1. GaPtScGe [Amm2, no. 38]: r²SCAN average volume per atom 16.9 Å³/atom
2. C18H18OSi [P2_1, no. 4]: r²SCAN+rVV10 shifted to the HSE06 gap direct absorption onset at α = 1 μm⁻¹ 4.02 eV, theoretical E_onset − E_g 0.04 eV, direct absorption onset at α = 10 μm⁻¹ 4.08 eV, direct absorption coefficient at 589 nm 0.00 per μm, ideal solar cell efficiency for a 0.5 μm thick absorber with direct absorption only 0.0 %
3. zircon-type V2ThPbO8 [I-4m2, no. 119]: r²SCAN in-plane (ab) hole effective mass 1.6 m₀, c-axis hole effective mass 0.99 m₀
4. Rh3PtGe4 [Pm]: r²SCAN N_4d(E_F) of Rh in states/(eV·Rh atom) 0.33, N_5d(E_F) of Pt in states/(eV·Pt atom) 0.13, N_4s(E_F) of Ge in states/(eV·Ge atom) 0.028, N_4p(E_F) of Ge in states/(eV·Ge atom) 0.21
5. Ba5B3O9F [Pnma, no. 62]: r²SCAN barium 5p occupation number per atom 5.9, occupied Ba 5p band center relative to the valence band maximum -10.71 eV, boron 2p occupation number per atom 1.1, occupied B 2p band center relative to the valence band maximum -3.76 eV, oxygen 2p occupation number per atom 5.2, occupied O 2p band center relative to the valence band maximum -2.22 eV
6. C21H21NO [P1, no. 1]: HSE06 theoretical smallest valence-to-conduction band separation at the same k-point 3.64 eV, theoretical fundamental gap including spin–orbit effects 3.52 eV
7. Cr2InSe4 [Fd-3m, no. 227]: r²SCAN (remark: metallic, and in good metals electrons carry most of the heat) Pugh ratio (K/G) 3.35, speed of sound (longitudinal) 4.18 km/s, transverse sound velocity 1.93 km/s, mean sound speed 2.18 km/s, Debye temperature 227 K, amorphous limit of the lattice thermal conductivity 0.55 W/(m K)
8. PdMn4V5 [P4/mmm, no. 123]: r²SCAN N(E_F) 0.74 per eV per atom
9. GaSc5 [Cmmm, no. 65]: r²SCAN elastic constant C11 96.3 GPa, elastic constant C12 43.9 GPa, elastic constant C13 46.1 GPa, elastic constant C22 105 GPa, elastic constant C23 43.7 GPa, elastic constant C33 96.2 GPa
10. Sn4PtCo [R-3m, no. 166]: r²SCAN wavelength of the reflectance dip 480 nm, reflectance at the dip 49 %
11. Fe3NiLi3O8 [R-3m, no. 166]: r²SCAN+U absolute value of the nuclear quadrupole coupling constant of nickel 5.86 MHz, Ni NQR frequency ν_NQR (highest line) 2.93 MHz, electric field gradient V_zz at Fe 4.17 ×10²¹ V/m², EFG asymmetry parameter η at the Fe site 0.02
12. Li2PbPaCl8 [P-1]: r²SCAN+rVV10 mean Bader charge on lithium atoms 0.90 e, mean Bader charge on lead atoms 1.36 e, mean Bader charge on protactinium atoms 2.50 e, mean Bader charge on chlorine atoms -0.71 e
13. YScAu4Zn2 [R-3m]: r²SCAN 400–700 nm absorption cross section per volume of a sphere in water in the small-particle limit 27 μm²/μm³, 700–1350 nm absorption cross section per volume of a sphere in water in the small-particle limit 4.0 μm²/μm³
14. TlAuRbSb [Amm2, no. 38]: r²SCAN+rVV10 ΔH_f -0.28 eV per atom
15. WP2 [C2/m, no. 12]: r²SCAN reflectance at a wavelength of 450 nm 44 %, reflectance at a wavelength of 550 nm 45 %, reflectance at a wavelength of 633 nm 42 %, reflectance at a wavelength of 650 nm 41 %
16. Ga4AuIrY2 [Amm2, no. 38]: r²SCAN (remark: metallic, and in good metals electrons carry most of the heat) Pugh ratio (K/G) 1.98, speed of sound (longitudinal) 4.44 km/s, transverse sound velocity 2.44 km/s, mean sound speed 2.72 km/s, Debye temperature 306 K, amorphous limit of the lattice thermal conductivity 0.74 W/(m K)